crystal  space group  system  functional  surface energy [J/m²]
Sc5IrPt4  P4/mmm  (1 1 0)-oriented surface, 9.3-Å-thick slab  r²SCAN  1.36